| crystal | symmetry | case | theory | remark | result |
|---|---|---|---|---|---|
| interstitial H near the interface of amorphous Al2O3 on amorphous InGaZn4O7 | - | 1.7 Å into the amorphous InGaZn4O7 from interface 2, bonded to 1 O at charge +1, bonded to 2 Zn at charge -1 | HSE06 hybrid DFT | one site in one model; shallow levels aren't counted; its depth differs with its charge | equilibrium charge state over the entire bandgap of amorphous InGaZn₄O₇ 1 e |
| ZrCp2Cl2 adsorbed on α-cristobalite SiO2(101) with 4.9 single silanols per nm² | - | undissociated, 0.61 molecules/nm² | r²SCAN+rVV10 | - | Bader charge on the adsorbate (net, positive for electron loss) 0.06 e; E_vac(after adsorption) − E_vac(before adsorption) -0.25 eV |
| scandium substituting for aluminum at the 180-degree domain wall on (101̄0) in wurtzite AlN | - | IDB*-type zigzag wall, +4% biaxial c-plane strain, defect charge 0, wall area per defect 94 Å², migration under a flat-wall constraint | LDA on r²SCAN+rVV10 geometries | not checked against measurements | barrier to the wall stepping through the defect in the more favourable direction 1.664 eV; energy barrier for the domain wall to step through the defect in the harder direction 1.841 eV; overall energy barrier for the domain wall to pass the defect, easier direction 1.987 eV; overall energy barrier for the domain wall to pass the defect, harder direction 1.993 eV; domain-wall motion barrier without the defect, for the same wall area 1.817 eV |
| amorphous In-Ga-Zn oxide (In:Ga:Zn = 2:1:1) | - | Zn atom (with a share of the trapped electrons; neighbours O at 2.02, 2.10 and 2.18 Å; nearest metal Zn at 2.57 Å; 1.58 Å from the defect) at an O vacancy (charge 0; the missing O was bonded to 2 In and 2 Zn; nearest metals Zn at 1.6 Å, Zn at 1.9 Å, In at 2.1 Å, In at 2.5 Å and Ga at 3.4 Å) | HSE06 ΔSCF on r²SCAN geometries | not checked against measurements; a learned potential made the glass | Zn 2p core-level shift (CLS) from the mean Zn binding energy in the pristine film 0.18 eV |
| clean RuAl(110) surface | - | surface Al atom (bonded to 6 Ru and 2 Al, and to O of the adsorbate; level with the adsorbate-free surface's top heavy atom; one of 2 alike) beside reacted H2O2 (split into 2 × OH (on Al and Ru)), areal coverage of 1.00 per square nanometer | r²SCAN ΔSCF on r²SCAN+rVV10 geometries | its lab check passed, but had no case like this; other products may be lower | ΔBE(Al 2p3/2) vs. the substrate peak 0.69 eV; Al 2p3/2 XPS shift due to initial-state effects, measured from the substrate's own peak 0.67 eV; Al 2p3/2 core-level shift from the substrate line (final-state part only) 0.02 eV |
| rock salt Zn0.67Mg0.33O with uncompensated vacancies on 6.25% of the O sites | - | stress-free, Zn₃₂Mg₁₆O₄₅ SQS supercell, one configuration | r²SCAN+rVV10 | - | average AIM (Bader) charge of Zn 1.20 e; average AIM (Bader) charge of Mg 1.75 e; average AIM (Bader) charge of O -1.47 e |
| gas-phase DEA channel IrH(CO)₃ + e⁻ → IrH(CO)₂⁻ + CO | - | - | PBE0-D3(BJ)//ωB97X-D3(BJ) | not checked against measurements | reaction threshold energy from thermochemistry at 0 K 0.41 eV |
| an isolated pair of neutral Mn and Cd atoms | - | lowest electronic state found, spin-unrestricted | scalar-relativistic PBE0 | unlike r2SCAN's | Nα − Nβ at R = 1.4 Å 5 |
| the reaction CoCp(CO)* → Co(Cp)* + CO* on Co/Si-terminated CoSi(100) | - | - | RPBE//rev-vdW-DF2 | this method puts whole depositions too far uphill | ΔEr (each adsorbed species calculated separately) -0.76 eV |
| isolated neutral He–Ga atom pair | - | spin treatment: unrestricted, state: lowest found | scalar-relativistic ωB97M-V | unlike r2SCAN's | Nα − Nβ at R = 0.5 Å 1 |
| Al | - | diffusion of Al-site Cu via Al vacancies, path: the lowest for long-range travel | DFT (PBEsol) | a rival form or path lies close; this method missed its lab check | migration barrier at a hydrostatic volumetric strain of -1.5% 0.618 eV; migration barrier at a hydrostatic volumetric strain of +1.5% 0.552 eV; activation energy for migration in the most favorable orientation, (111) biaxial strain of -2% 0.601 eV; activation energy for migration in the most favorable orientation, (111) biaxial strain of +2% 0.517 eV; migration energy at -1% strain under uniaxial stress along [100], most favorable orientation 0.594 eV; migration energy at +1% strain under uniaxial stress along [100], most favorable orientation 0.563 eV |
| the reaction BHOC(CH3)(CHC(CH3)(O))* → acac* + BH* on Ir(111) | - | acac: acetylacetonate | harmonic transition-state theory on optB88-vdW//rev-vdW-DF2 | the same calculation in rev-vdW-DF2 missed its lab check on barriers | 200 °C forward rate constant, log10(k/s⁻¹) 5.1; 300 °C forward rate constant, log10(k/s⁻¹) 6.5; 400 °C forward rate constant, log10(k/s⁻¹) 7.5; base-10 logarithm of the per-site reverse rate constant in s⁻¹ at 300 °C and unit coverages 7.5 |
| rhombohedral CaSi₂ | No. 166 | Ca antisite on the Si site (Ca_Si), Si site, Wyckoff 6c, nearest neighbor Si, dNN = 2.43 Å | r²SCAN + defect scattering theory | not checked against measurements; may not be converged with the cell's size | direction-averaged residual resistivity per atomic percent in the dilute limit 54.3 μΩ cm per at.%; Δρ0,a/c in the dilute limit 21.0 μΩ cm per at.%; dilute-limit defect resistivity per at.% for current along c 121 μΩ cm per at.% |
| HI* dissociation to H* and I* on the Ru(0001) surface | - | - | rev-vdW-DF2 | this method missed its lab check; the path may rise further; only an estimate, as no saddle converged | Ea from the adsorbed reactant 0.00 eV; transition-state energy relative to the gas-phase reactant -0.78 eV |
| dissociation of SnO(OH) into Sn(OH) and O in the gas phase | - | - | PBE0-D3(BJ)//ωB97X-D3(BJ) | not checked against measurements | 0 K bond dissociation energy 3.50 eV |
| gas-phase ion-pair formation e⁻ + Et2S → CH3CH2SCH2CH2⁺ (rearranged) + H⁻ + e⁻ | - | parent molecule: diethyl sulfide | CCSD(T)//ωB97X-D3(BJ) | not checked against measurements | reaction threshold energy from thermochemistry at 0 K 9.67 eV |
| glassy AlF₃ | - | reaction Al(C2H5)2* + F* → Al vacancy + AlF(C2H5)2(g) at a top Al atom (originally bonded to 5 F), 1.39 nm² supercell | r²SCAN+rVV10 | not checked against measurements; a state may be metastable; one site of one small amorphous model | E_des of the etch product 3.19 eV |
| Cu | Fm-3m | free-standing 1.39 nm thick (110) film, 11 atomic layers, 300 K, current along [001] | RPBE on rescaled r²SCAN geometries | not checked against measurements | ballistic conductance per unit width 16.7 G₀/nm; ballistic electrical conductance divided by cross-section area 0.905 ×10¹⁵ S/m²; (G_bal/A)/(G_bal/A)_bulk 0.861; CRTA conductivity divided by the bulk value at identical τ 0.772 |
| O adlayer on the mixed Al/Rh-terminated RhAl(110) surface | - | supercell area of 1.01 nm² | rev-vdW-DF2 | not checked against measurements; the surface itself rearranges; at best metastable in rev-vdW-DF2; may be far too high, as forms that rebuild the surface were set aside | average formation energy per adsorbate at a coverage of 15.8 nm⁻², relative to gas-phase O₂ -2.55 eV |
| amorphous Si3N4 with 4.3 NH2 and 4.3 NH per nm² | - | reaction C4H7O2* + H2 → nPrCOOH + H* at a full inhibitor layer of butanoic acid (bound by nPrCOOH + NH2* → C4H7O2* + NH3; 4.3 per nm²), 1.16 nm² cell, gas at 10 Pa | transition-state theory on optB88-vdW//r²SCAN+rVV10 | r2SCAN+rVV10 missed its lab check on layers' densities and losses; its edge-sharing tetrahedra may be unusually reactive; one patch of a glass that a learned potential made; the slab has a lower form | Arrhenius activation energy referenced to the adsorbed state at 250 °C 1.93 eV; decadic logarithm of the rate coefficient in s⁻¹ for reaction out of the adsorbed state at 250 °C -8.7; lg(k_rev/s⁻¹), T = 250 °C -0.8; Arrhenius activation energy of the gaseous product's desorption step, 250 °C 0.91 eV; log10(k_des/s⁻¹) of the gaseous product at 250 °C 8.9; log10 of the reactive sticking coefficient at 250 °C -21.1 |
| m-HfO₂ | - | F–vacancy complex (F_O–V_O), charge -1, on the O site with 4 Hf at 2.14 to 2.25 Å and the O site with 3 Hf at 2.04 to 2.14 Å, atom: O with 3 Hf at 2.04 to 2.13 Å, 3.5 Å from the defect | PBEsol ΔSCF on r²SCAN geometries | such values missed their lab check | ΔEB(O 1s) relative to the same site in the perfect lattice -0.48 eV; ΔEB(O 1s) relative to the perfect-crystal O site average -0.72 eV |
| zinc-blende Si₀.₅Ge₀.₅ | - | P–vacancy complex (P_Ge–V_Si), an ordered alloy, charge 0, spin 1/2, about Cs symmetry, nucleus: Si with 4 Ge at 2.39 to 2.43 Å, 5.91 Å from the atom with the most spin, mean of 2 alike | HSE06 hybrid DFT | the isotropic part lacks core polarization | eigenvalue of A(²⁹Si) closest to zero -15.7 MHz; intermediate-magnitude principal value of the ²⁹Si hyperfine tensor -16.0 MHz; ²⁹Si principal hyperfine coupling constant of largest magnitude -28.0 MHz |
| Ca-Hf co-doped h-BN-like GaN (12.5% Ca, 12.5% Hf of cation sites), constrained to be planar | - | stress-free, Ga₃₆Ca₆Hf₆N₄₈ SQS supercell, one configuration | r2SCAN meta-GGA | not checked against measurements | relative energy with respect to the wurtzite phase 288.4 meV per formula unit |
| free-standing (100) film of 3 cation layers cut from body-centred tetragonal (P42/mnm) AlN | - | clean slab, indexed to a 5.3 × 5.3 × 3.1 Å bulk cell | r²SCAN+rVV10 | the same calculation in HSE06 missed its lab check; the k-mesh can miss a band edge | depth of the bulk valence band maximum below the average of the two surface vacuum levels 6.11 eV |